Simulation summary

Within r2SCAN on HSE06 geometries, a substitutional In impurity next to a substitutional S impurity in diamond-cubic Ge (Fd-3m) (at the measured lattice, charge 0, spin 1/2, about C3v symmetry, nucleus: Ge with 4 Ge at 2.45 to 2.46 Å, 9.8 Å from the atom with the most spin, mean of 3 alike) (remark: the cell is far too small for this state; sensitive to the k-mesh; rough, as it's sensitive to the k-mesh; the isotropic part lacks core polarization) is found to have an isotropic ⁷³Ge hyperfine constant of -6.99 MHz and a ⁷³Ge dipolar hyperfine constant T (A∥ = a_iso + 2T) of -0.11 MHz. An Y-for-Ge substitution next to an Y-for-Ge substitution in alpha-quartz GeO2 (P3121) (charge -1, spin 1/2, about C1 symmetry, nucleus: Ge with 4 O at 1.73 to 1.77 Å, 2.81 Å from the atom with the most spin) was studied in hybrid DFT (HSE06) (remark: this charge is never the stable one; the isotropic part lacks core polarization), where its isotropic ⁷³Ge hyperfine constant equals 2.52 MHz and its ⁷³Ge dipolar hyperfine constant T (A∥ = a_iso + 2T) equals 0.11 MHz.